First-principles data

2H-stacked WSe2 (P63/mmc) in which nitrogen substitutes for 1% of the selenium atoms (impurity density 3.2×10²⁰ cm⁻³), bulk layered material, dopants in the neutral charge state, periodically repeated, pristine-host r2SCAN+rVV10 cell parameters, 3m point symmetry at the dopant site | r2SCAN+rVV10 (remark: not checked against measurements) | mean N nearest-neighbour bond length 2.011 Å | displacement of the N atom from its ideal lattice site 0.75 Å | supercell magnetic moment per dopant atom 0.73 μB | mean nearest-neighbour distance at the substitution site in the pristine host 2.533 Å